Simulation summary

InGa3Al3As7 (space group R3m), neutral As-on-Al antisite (site 3 of 3), 42-atom cell, from the pure elements by PET-OMat-S+D3(BJ) (machine-learned potential) -> defect formation enthalpy ΔHf 2.12 eV
Al4N3P (space group #156), neutral Al monovacancy (V_Al) (site 3 of 4), 32-atom supercell, referenced to the pure elements by PET-OMat-S (machine-learned potential) -> defect formation enthalpy ΔHf 4.95 eV
In3Al5P6Sb2 (space group Cm), neutral In vacancy (site 1 of 3), 48-atom cell, from the pure elements by PET-OMAD-S (machine-learned potential) -> defect formation enthalpy ΔHf 3.30 eV
Al3B2N5 (space group #160), neutral N monovacancy (V_N) (site 2 of 5), 40-atom supercell, referenced to the pure elements by r2SCAN+rVV10 -> defect formation enthalpy ΔHf 4.67 eV
intermetallic LaScNi10 (space group #47), neutral La on the Ni site (La_Ni) (site 1 of 5), 24-atom supercell, referenced to the pure elements by HSE06 (remark: doubtful: it includes the strain energy of another functional's geometry) -> defect formation enthalpy ΔHf 2.12 eV
intermetallic Sc4Pt3Ag (space group #166), neutral Pt monovacancy (V_Pt) (14-fold site), 32-atom supercell, referenced to the pure elements by r2SCAN -> defect formation enthalpy ΔHf 2.83 eV
strontium manganese iron oxide Sr2MnFeO6 (space group #123), neutral O monovacancy (V_O) (next to 1 Fe and 1 Mn), 40-atom supercell, referenced to the pure elements by OFR2 (remark: doubtful: it includes the strain energy of another functional's geometry) -> defect formation enthalpy ΔHf 1.98 eV
Fr2CuF6 (space group Fm-3m), neutral O interstitial, 36-atom cell, from the pure elements by MS0 (remark: doubtful: it includes the strain energy of another functional's geometry) -> defect formation enthalpy ΔHf 2.09 eV